Simulation summary

At the r2SCAN meta-GGA level, Ru on Ta's site in TaN (P-62m) (the lowest of the inequivalent sites, rich limits set by the pure elements or spontaneous vacancies, ignoring other compounds) (remark: not checked against measurements; may not be converged with the cell's size) shows a defect formation energy of dissolved Ru, Ta-rich chemical potentials, bulk Ru reference of 3.31 eV and a defect formation energy of dissolved Ru, N-rich chemical potentials, bulk Ru reference of 0.61 eV. According to r2SCAN meta-GGA, a cadmium-for-carbon substitution (Cd_C) in columbium carbide (Fm-3m) (remark: not checked against measurements) has a solution energy of Cd relative to bulk Cd and diamond of 6.18 eV. According to PBEsol on r²SCAN geometries, a manganese-for-aluminum substitution (Mn_Al) in Ni2Al3 (P-3m1) (most favorable crystallographically distinct site) (remark: not checked against measurements) has a Mn impurity formation energy, referenced to bulk Mn and bulk Al of 1.64 eV. At the r²SCAN+rVV10 on rescaled r²SCAN geometries level, a carbon interstitial defect (C_i) in titanium disilicide (Cmcm) (preferred site, C from CH4 with H2 evolution) (remark: not checked against measurements) shows an E_sol (no ZPE) of 3.69 eV and a solution energy E_sol with r²SCAN ZPE of 3.15 eV. According to HSE06 on r²SCAN geometries, an extra Ta atom in amorphous Si2N2O (charge +3, Fermi level at mid-gap, mean over cells' lowest sites) (remark: not checked against measurements; a learned potential made the glass; the guest binds to a flaw of the glass in some cells) has a formation energy with μ_Ta set to the energy of an isolated Ta atom of -3.19 eV. According to HSE06 on r²SCAN geometries, an W atom inserted into amorphous HfO2 (q = +5, midgap Fermi level, mean over the most stable site in each supercell) (remark: not checked against measurements; a learned potential made the glass) has a formation energy with μ_W set to the energy of an isolated W atom of -7.12 eV. At the optB86b-vdW on r²SCAN geometries level, a germanium-for-tantalum substitution (Ge_Ta) in TiTaN2 (I4_1/amd) (alloy with ordered site occupancies) (remark: not checked against measurements) shows a Ge impurity formation energy, referenced to bulk Ge and bulk Ta of 3.92 eV. According to RPBE on rescaled r²SCAN geometries, a phosphorus interstitial defect (P_i) in cobalt monoaluminide (Pm-3m) (preferred site, P from PH3 with H2 evolution) (remark: not checked against measurements; run without spin, though r2SCAN would give the crystal moments; the small cell strains the interstitial, raising its energy) has an E_sol (no ZPE) of 5.35 eV and a solution energy E_sol with r²SCAN ZPE of 5.21 eV. According to PBEsol on r²SCAN geometries, an extra Ag atom in amorphous phosphosilicate with eight Si per P (q = -1, midgap Fermi level, mean over the most stable site in each supercell) (remark: not checked against measurements; the glass is a bond-switching model) has an E_sol (ref. bulk Ag) of 3.50 eV and a formation energy with μ_Ag set to the energy of an isolated Ag atom of 0.41 eV. At the optB86b-vdW on r²SCAN geometries level, Be on Al's site in Al3Sc (Pm-3m) (remark: not checked against measurements) shows a Be impurity formation energy, referenced to bulk Be and bulk Al of 0.69 eV. At the PBEsol on r²SCAN geometries level, substitutional magnesium (Mg_Re) in rhenium (P6_3/mmc) (remark: not checked against measurements) shows a dissolution energy of Mg, referenced to bulk Mg of 1.62 eV. According to PBEsol on r²SCAN geometries, a zinc-for-iridium substitution (Zn_Ir) in IrAl (Pm-3m) (remark: not checked against measurements) has a Zn impurity formation energy, referenced to bulk Zn and bulk Ir of 1.84 eV. At the RPBE on r²SCAN geometries level, an iron-for-tantalum substitution (Fe_Ta) in Ta4N5 (I4/m) (rich limits from the elemental reference phases or the onset of spontaneous vacancy formation, neglecting secondary compound phases) (remark: not checked against measurements) shows a defect formation energy of dissolved Fe, Ta-rich chemical potentials, bulk Fe reference of 2.51 eV and a defect formation energy of dissolved Fe, N-rich chemical potentials, bulk Fe reference of 0.74 eV. At the optB86b-vdW on r²SCAN geometries level, Os on Ir's site in Ir (Fm-3m) (remark: not checked against measurements) shows a dissolution energy of Os, referenced to bulk Os of -0.01 eV. According to optB86b-vdW on r²SCAN geometries, a silver interstitial defect (Ag_i) in niobium disilicide (P6_222) (remark: not checked against measurements) has a dissolution energy of Ag, referenced to bulk Ag of 4.74 eV. At the r²SCAN+rVV10 on rescaled r²SCAN geometries level, a boron interstitial defect (B_i) in hafnium(IV) carbide (Fm-3m) (most stable position, B coordination: 3 C + 1 Hf, B precursor: B2H6, by-product: H2) (remark: not checked against measurements) shows an E_sol (no ZPE) of 3.01 eV and a solution energy E_sol with r²SCAN ZPE of 2.69 eV.